GaSnO2 (gallium tin oxide) (R-3m) by r2SCAN -> formation energy from the elements -1.53 eV/atom
TiSi3C4 (P-4m2) by PBEsol -> electron effective mass 0.37 mₑ